Calculated properties

rev-vdW-DF2 gives C2H5 on Ir(111) precovered with C5HF6O2 (hfac) at 1.9 per nm² (1.61 nm² cell, hfac: hexafluoroacetylacetonate) a net adsorbate charge (Bader partitioning of the electron density) of 0.00 e, an adsorption-induced work function change of -0.23 eV and an ω_max of the adsorbate (harmonic) of 2991 1/cm.